Calculated properties

TaGeSb (P4/nmm, No. 129), (100) surface plane, 11.1 Å film; PBEsol; average DOS within approximately ±0.2 eV of the Fermi level: 0.569 states/eV per atom
LaY2Sc2 (P4/mbm), (101) surface, 11.5 Å film; vdW-DF3-opt1; average DOS within approximately ±0.2 eV of the Fermi level: 1.756 states/eV per atom
TbIrSi3 (I4mm, No. 107); HSE06 (remark: doubtful: the run may have ended in a false, metastable or unconverged electronic or spin state); average DOS within approximately ±0.2 eV of the Fermi level: 0.948 states/eV per atom; electron spin polarization in an energy window around E_F: -78.10 %; max. atomic spin moment m_s: 5.902 Bohr magnetons
Sc5Zn4Al (P4/mmm, No. 123), (101) surface plane, 13.0 Å film; TASK; average DOS within approximately ±0.2 eV of the Fermi level: 0.676 states/eV per atom
Au3In3BiSb2 (P3m1, No. 156), (11-20) surface plane, 6.9 Å film; HSE06 (remark: doubtful); average DOS within approximately ±0.2 eV of the Fermi level: 0.180 states/eV per atom
MnFe2Co2 (Fmmm, No. 69), (010) surface plane, 7.9 Å film; PBEsol (remark: doubtful); average DOS within approximately ±0.2 eV of the Fermi level: 1.332 states/eV per atom; electron spin polarization in an energy window around E_F: -38.06 %; max. atomic spin moment m_s: 2.684 Bohr magnetons
RhAuIn4, (101) slab, about 7 Å thick ({111} on the underlying cubic axes); r2SCAN (remark: doubtful); average DOS within approximately ±0.2 eV of the Fermi level: 0.477 states/eV per atom
NbW2Mo (F-43m); HSE06; average DOS within approximately ±0.2 eV of the Fermi level: 0.362 states/eV per atom; avg. Fermi velocity v_F: 8.901 10⁵ m/s